Computed values

[r2SCAN+rVV10] tetragonal (P42/nmc) Hf0.5Zr0.5O2 with Si on 6.25% of the cation sites and uncompensated vacancies on 1.56% of the O sites, stress-free, one quasi-random Hf15Zr15Si2O63 cell (remark: this method missed its lab check; the tetragonal cell is distorted, and is tetragonal only on average): energy referenced to the polar Pca21 structure = -17.4 meV per formula unit
[DFT (PBEsol)] tetragonal (P42/nmc) ZrO2 with La on 6.25% of the cation sites and H on 3.12% of the anion sites, stress-free, one quasi-random Zr30La2O62H2 cell (remark: the same calculation in r2SCAN+rVV10 missed its lab check): energy referenced to the polar Pca21 structure = 20.8 meV per formula unit
[r2SCAN+rVV10] monoclinic (P21/c) HfO2 with C on 3.12% of the anion sites and compensating vacancies on 3.12% of the O sites, stress-free, Hf32C2O60 cell (remark: not checked against measurements): energy referenced to the polar Pca21 structure = -67.6 meV per formula unit
[HSE06 on r2SCAN+rVV10 geometries] Pbcn-phase HfO₂ with Sc and Mo substituting 6.25% and 3.12% of the cations, respectively, stress-free, Hf₂₉Sc₂MoO₆₄ SQS supercell, one configuration (remark: not checked against measurements): energy referenced to the polar Pca21 structure = -15.3 meV per formula unit
[HSE06 on r2SCAN+rVV10 geometries] HfO₂ + 6.25 at.% Sr + 12.5 at.% Ta (cation basis), orthorhombic Pbca, antipolar, stress-free, Hf₂₆Ta₄Sr₂O₆₄ SQS supercell, one configuration (remark: not checked against measurements): energy referenced to the polar Pca21 structure = -7.3 meV per formula unit
[DFT (PBEsol)] Pbcn-phase Hf₀.₅Zr₀.₅O₂ with Ba and W substituting 3.12% and 3.12% of the cations, respectively, stress-free, Hf₁₅Zr₁₅BaWO₆₄ SQS supercell, one configuration (remark: not checked against measurements): energy referenced to the polar Pca21 structure = 44.4 meV per formula unit
[DFT-LDA] Hf₀.₅Zr₀.₅O₂ + 6.25 at.% La + 6.25 at.% P (cation basis), orthorhombic Pbca, antipolar, stress-free, Hf₁₄Zr₁₄La₂P₂O₆₄ SQS supercell, one configuration (remark: not checked against measurements; the polar phase is strongly distorted; a more distorted form of the stress-free polar phase is lower): energy referenced to the polar Pca21 structure = -10.5 meV per formula unit
[DFT-LDA] antipolar orthorhombic (Pbca) ZrO2 with Se on 6.25% of the anion sites, Zr₃₂O₆₀Se₄ cell at its equilibrium lattice parameters (remark: not checked against measurements): energy referenced to the polar Pca21 structure = -0.4 meV per formula unit
[r2SCAN meta-GGA] HfO₂ + 6.25 at.% Ba + 6.25 at.% Mo (cation basis), orthorhombic Pbca, antipolar, stress-free, Hf₂₈Ba₂Mo₂O₆₄ SQS supercell, one configuration (remark: not checked against measurements): energy referenced to the polar Pca21 structure = -1.7 meV per formula unit
[r2SCAN meta-GGA] co-substituted antipolar Pbca-HfO₂ with Sc at a cation fraction of 6.25% and H at an anion fraction of 3.12%, stress-free, Hf₃₀Sc₂O₆₂H₂ SQS supercell, one configuration (remark: not checked against measurements): energy referenced to the polar Pca21 structure = -14.2 meV per formula unit
[HSE06 on r2SCAN+rVV10 geometries] monoclinic (P21/c) ZrO2 with V on 6.25% of the cation sites and N on 3.12% of the anion sites, stress-free, one quasi-random Zr30V2O62N2 cell (remark: not checked against measurements): energy referenced to the polar Pca21 structure = -62.5 meV per formula unit
[r2SCAN meta-GGA] antipolar orthorhombic (Pbca) Hf₀.₂₅Zr₀.₇₅O₂ doped with 12.5 cat.% Y, charge-compensated by oxygen vacancies on 3.12% of the O sites, stress-free, Zr₂₁Hf₇Y₄O₆₂ SQS supercell, one configuration (remark: not checked against measurements; a more distorted form of the stress-free polar phase is lower): energy referenced to the polar Pca21 structure = -19.3 meV per formula unit
[DFT-LDA] tetragonal (P42/nmc) Hf0.5Zr0.5O2 with La on 3.12% of the cation sites and F on 1.56% of the anion sites, stress-free, one quasi-random Zr16Hf15LaO63F cell (remark: the same calculation in r2SCAN+rVV10 missed its lab check): energy referenced to the polar Pca21 structure = 35.0 meV per formula unit
[r2SCAN+rVV10] ZrO₂ + 9.38 at.% La + 9.38 at.% V (cation basis), orthorhombic Pbca, antipolar, stress-free, Zr₂₆La₃V₃O₆₄ SQS supercell, one configuration (remark: not checked against measurements; the polar phase is strongly distorted): energy referenced to the polar Pca21 structure = 33.0 meV per formula unit
[DFT-LDA] lanthanum and phosphorus co-doped tetragonal-phase HfO₂ (P42/nmc), at 6.25% and 6.25% of cation sites, respectively, stress-free, Hf₂₈La₂P₂O₆₄ SQS supercell, one configuration (remark: the same calculation in r2SCAN+rVV10 missed its lab check; the polar phase is strongly distorted; the tetragonal cell is distorted, and is tetragonal only on average): energy referenced to the polar Pca21 structure = -91.8 meV per formula unit
[r2SCAN meta-GGA] strontium and niobium co-doped tetragonal-phase ZrO₂ (P42/nmc), at 6.25% and 12.5% of cation sites, respectively, stress-free, Zr₂₆Nb₄Sr₂O₆₄ SQS supercell, one configuration (remark: the same calculation in r2SCAN+rVV10 missed its lab check; the tetragonal cell is distorted, and is tetragonal only on average): energy referenced to the polar Pca21 structure = -0.4 meV per formula unit